Computed values

Task: estimate the DFT (PBE) result for Al5GaP6 [P31m].
Answer: static dielectric constant κ 10.8

Task: estimate the GFN1-xTB (tight binding) result for SnSi7 [P-43m].
Answer: cell volume per atom 23.0 Å^3/atom

Task: estimate the DFT (PBEsol) result for CaCH2O3Cl [C2/m].
Answer: formation enthalpy -1.75 eV/atom

Q: What does DFT (PBE) give for tin incorporated on the zinc sublattice in PdZnAl4 [I422] (1 in 4)?
A: The energy of substitution is 1.21 eV.

Task: estimate the PBE0@PBE result for a (11-20)-oriented Al2AsSb surface [R3m] (6.3 Å film).
Answer: EA 4.50 eV

Q: What does PET-OMAD-S (machine-learned potential) give for a (11-20)-oriented YAlInN3 surface [P3m1] (9.7 Å film)?
A: The surface energy per unit area is 1.65 J m⁻².

Task: estimate the r2SCAN meta-GGA result for gallium incorporated on the silicon sublattice in WTiSi2 [P-6m2] (25% Ga).
Answer: lattice parameter a 2.917 Å, unit cell dimension c 8.151 Å, ⟨d⟩ from the doped site to its 12 NNs 2.835 Å and relative variation of the volume per atom 1.212 %

Q: What does DFT-LDA give for Mg2TiSn3O10 [Cm]?
A: The cell volume per atom is 12.3 Å^3/atom.